{"compound": "As1 B2 P1", "space_group": "P-4m2, #115", "method": "PET-OMAD-S (machine-learned potential)", "bulk modulus K [GPa]": 145}
{"compound": "ordered Zr0.5Hf0.5N", "space_group": "Pmmn, #59", "method": "DFT-PBEsol", "bulk modulus K [GPa]": 279}